clean W(110) surface, reaction Mo(NMe2)4 → C8H23MoN4* + H* (by C-H scission; Mo(NMe2)4 = tetrakis(dimethylamido)molybdenum) at a full inhibitor layer of butanethiol (bound by BuSH → C4H9* + S* + ½ H2; 2.7 per nm²), less one molecule per cell,, 1.48 nm² slab cell, gas phase at 10 Pa | transition-state theory on optB88-vdW//r2SCAN+rVV10 (remark: not checked against measurements; an unconfirmed saddle; with estimated vibrations) | common logarithm of the rate coefficient for the reverse process (per second) at 250 °C 4.9 | log10 of the reaction probability per impingement at T = 250 °C -3.7
amorphous TiO2 with 4.1 OH per nm², reaction C2H3O2* + H2O → AcOH + OH* at a full inhibitor layer of acetic acid (bound by AcOH + OH* → C2H3O2* + H2O; 4.1 per nm²), 1.46 nm² cell, gas at 10 Pa | transition-state theory on ωB97M-V//r2SCAN+rVV10 (remark: r2SCAN+rVV10 missed its lab check on layers' densities and losses; one patch of a glass that a learned potential made) | common logarithm of the rate coefficient for the reverse process (per second) at 250 °C 12.1 | Arrhenius-form activation energy for release of the gaseous product from the surface at 250 °C 1.24 eV | decadic logarithm of the rate constant for release of the gaseous product from the surface in s⁻¹ at 250 °C 5.6 | log10 of the reaction probability per impingement at T = 250 °C -4.6
amorphous SiO2 with 4.1 OH per nm², reaction O-H* + Zr(NMe2)4 → O-Zr(NMe2)3* + HNMe2 (Zr(NMe2)4 = tetrakis(dimethylamido)zirconium) at a full inhibitor layer of acetic acid (bound by AcOH + OH* → C2H3O2* + H2O; 3.4 per nm²), less one molecule per cell,, 1.45 nm² cell, gas at 10 Pa | transition-state theory on optB88-vdW//r2SCAN+rVV10 (remark: not checked against measurements; from a constrained structure, not a true saddle; one patch of a glass that a learned potential made; the slab has a lower form; with estimated vibrations) | common logarithm of the rate coefficient for the reverse process (per second) at 250 °C -0.1 | log10 of the reaction probability per impingement at T = 250 °C 0.0
a-InGaZnO4 (6.9 OH/nm²), reaction [C4H9S]* + HfCl4 → Cl* + [C4H9S]HfCl3 at a full inhibitor layer of butanethiol (bound by BuSH + OH* → C4H9S* + H2O; 5.2 per nm²), 1.16 nm² slab cell, gas phase at 10 Pa | transition-state theory on r2SCAN+rVV10 (remark: not checked against measurements; from a constrained structure, not a true saddle; in the adsorbed product the ligand only bridges to the surface; one patch of a glass that a learned potential made; the slab has a lower form; with estimated vibrations) | common logarithm of the rate coefficient for the reverse process (per second) at 250 °C 5.8
TiN(111) with θ(O) = 1 at the next N sites and θ(H) = 1/3 on top of the O, reaction O-H* + MoO2Br2 → O-MoOBr2(OH)*, 0.93 nm² slab cell, gas phase at 10 Pa | transition-state theory on rev-vdW-DF2//r2SCAN+rVV10 (remark: this method missed its lab check on sticking probabilities) | common logarithm of the rate coefficient for the reverse process (per second) at 250 °C 12.5
a-Si3N4 (4.3 NH2/nm², 4.3 NH/nm²) after the reaction N-H* + MoO2Br2 → N-MoO2Br* + HBr, reaction MoO2Br* + H2 → MoHO2* + HBr, 1.16 nm² slab cell, gas phase at 10 Pa | transition-state theory on optB88-vdW//r2SCAN+rVV10 (remark: not checked against measurements; its edge-sharing tetrahedra may be unusually reactive; one patch of a glass that a learned potential made; the adsorbed by-product has given its proton to another atom; the precursor's own reaction is doubtful; the slab has a lower form) | common logarithm of the rate coefficient for the reverse process (per second) at 250 °C 8.3 | Arrhenius-form activation energy for release of the gaseous product from the surface at 250 °C 0.65 eV | decadic logarithm of the rate constant for release of the gaseous product from the surface in s⁻¹ at 250 °C 9.3
clean Cu(111) surface, reaction [C5H7O2]* + Zr(NMe2)4 → NMe2* + [C5H7O2]Zr(NMe2)3* (Zr(NMe2)4 = tetrakis(dimethylamido)zirconium) at a full inhibitor layer of acetylacetone (enol) (bound by Hacac → C5H7O2* + ½ H2; 2.7 per nm²), less one molecule per cell,, 1.48 nm² slab cell, gas phase at 10 Pa | transition-state theory on r2SCAN+rVV10 (remark: not checked against measurements; a product has no bond to the surface, and might desorb; from a constrained structure, not a true saddle; with estimated vibrations) | common logarithm of the rate coefficient for the reverse process (per second) at 250 °C 5.9
a-HfO2 (6.7 OH/nm²), reaction O-H* + MoCl5 → O-MoCl4* + HCl at a full inhibitor layer of acetic acid (bound by AcOH + OH* → C2H3O2* + H2O; 6.7 per nm²), less one molecule per cell,, 1.19 nm² slab cell, gas phase at 10 Pa | transition-state theory on optB88-vdW//r2SCAN+rVV10 (remark: not checked against measurements; a surface atom is drawn up, over an unknown barrier; from a constrained structure, not a true saddle; one patch of a glass that a learned potential made; other bonds change too; with estimated vibrations) | common logarithm of the rate coefficient for the reverse process (per second) at 400 °C -10.0
clean Ru(0001) surface, reaction [C5H7O2]* + MoCl5 → Cl* + [C5H7O2]MoCl4* at a full inhibitor layer of acetylacetone (enol) (bound by Hacac → C5H7O2* + ½ H2; 2.5 per nm²), 1.57 nm² slab cell, gas phase at 10 Pa | transition-state theory on r2SCAN+rVV10 (remark: not checked against measurements; from a constrained structure, not a true saddle; the top may be a constrained point on the way into the layer; with estimated vibrations) | common logarithm of the rate coefficient for the reverse process (per second) at 400 °C 2.6
bare Mo(110), reaction Mo(CO)6 → Mo(CO)5* + CO* at a full inhibitor layer of (dimethylamino)trimethylsilane (bound by SiMe3(NMe2) → SiC5H14N* + ½ H2; 2.0 per nm²), 1.54 nm² cell, gas at 10 Pa | transition-state theory on optB88-vdW//r2SCAN+rVV10 (remark: not checked against measurements; from a constrained structure, not a true saddle; the inhibitors move aside, over an unknown barrier; the rate leaves out the wait in a deeper state, so may be far too fast; the top may be a constrained point on the way into the layer; with estimated vibrations) | common logarithm of the rate coefficient for the reverse process (per second) at 250 °C -22.7 | log10 of the reaction probability per impingement at T = 250 °C -9.7
amorphous Al2O3 with 7.2 OH per nm², reaction [C2H5S2]* + MoO2Cl2 → Cl* + [C2H5S2]MoO2Cl at a full inhibitor layer of 1,2-ethanedithiol (bound by ethanedithiol + OH* → C2H5S2* + H2O; 2.7 per nm²), 1.11 nm² cell, gas at 10 Pa | transition-state theory on optB88-vdW//r2SCAN+rVV10 (remark: not checked against measurements; an unconfirmed saddle; in the adsorbed product the ligand only bridges to the surface; one patch of a glass that a learned potential made; the slab has a lower form; with estimated vibrations) | common logarithm of the rate coefficient for the reverse process (per second) at 400 °C 7.1
bare C54-TiSi2(001), reaction [C4H9S]* + Ru(tmm)(CO)3 → [C4H9S]Ru(tmm)(CO)2* + CO (Ru(tmm)(CO)3 = tricarbonyl(trimethylenemethane)ruthenium) at a full inhibitor layer of butanethiol (bound by BuSH → C4H9S* + H*; 5.1 per nm²), less one molecule per cell,, 1.57 nm² cell, gas at 10 Pa | transition-state theory on r2SCAN+rVV10 (remark: not checked against measurements; a higher saddle may lie on the way; an unconfirmed saddle; other bonds change too; the slab has a lower form; with estimated vibrations) | common logarithm of the rate coefficient for the reverse process (per second) at 250 °C 11.0